{"compound": "Ni(PF3)4 adsorbed on Ni/Si-terminated NiSi(111) precovered with 2.6 N(CH3)2 per nm²", "system": "1.54 nm² cell", "method": "rev-vdW-DF2", "intra-adsorbate Ni–P bond length [angstrom]": 2.10, "longest fluorine-phosphorus bond length in the adsorbate [angstrom]": 1.58}